First-principles data

* NbV₄Ge (space group No. 65): r2SCAN meta-GGA formation energy per atom -0.16 eV/atom
* Au₂SbTe (space group No. 38): LDA+SOC DOS within ~0.2 eV of E_F 0.468 states/eV per atom, mean carrier speed at the Fermi energy 6.824 10⁵ m/s
* Zr₂NbTe₂ (space group No. 139): HSE06+D3(BJ) (remark: without LO-TO splitting) top zone-centre optical mode 244 1/cm
* Al₄NP₂As (space group No. 25), +0.5% axial strain in the [001] direction: DFT (PBEsol) V/N 17.9 Å^3/atom
* PtTe (space group No. 166), uniaxial ε_[11̄00] = +2.4%, ε_⊥ = 0: r²SCAN+rVV10 DOS within ~0.2 eV of E_F 0.444 states/eV per atom, mean carrier speed at the Fermi energy 8.138 10⁵ m/s
* BaAuCdGe₂ (space group No. 119): DFT (PBEsol) basal-plane ρλ 20.17 10⁻¹⁶ Ω m², product of resistivity and electron mean free path along the c direction 18.81 10⁻¹⁶ Ω m², Poisson's ratio (Hill) 0.285, isotropic aggregate V_P 3.578 km s⁻¹, shear sound speed (polycrystalline) 1.961 km s⁻¹, Θ_D (elastic) 229.3 K
* Ba3SnS4 (space group Pmm2), at 6 GPa: r2SCAN meta-GGA V/N 27.0 Å^3/atom
* TaRh₂Al (space group No. 123): optB88-vdW computed band gap 0.00 eV